Calculated properties

Compound & Space group & System & Theory & Remark & Quadrupole coupling eQVzz/h of ²⁷Al [MHz] & Net spin on the atom (in its Voronoi cell) [electrons] \\
\hline
alpha-Al2O3 & R-3c & Zr on Al's site next to interstitial H, charge +1, spin 1/2, about C1 symmetry, nucleus: Al with 6 O at 1.83 to 2.04 Å, 3.36 Å from the atom with the most spin & r2SCAN on HSE06 geometries & this charge is never the stable one & 3.31 & 0.005 \\
AlN & - & Os$_{\mathrm{Al}}$ defect, charge -1, spin 1, about C3v symmetry, nucleus: Al with 4 N at 1.82 to 1.90 Å, 3.14 Å from the atom with the most spin, mean of 6 alike & DD-PBE0 on HSE06 geometries & - & -5.47 & 0.028 \\